{"formula": "La2RhZn3Ga4", "sg": "P-4m2", "xc": "DFT (r2SCAN)", "interband ε2 (3 eV)": 12, "interband ε2 (5 eV)": 8.6}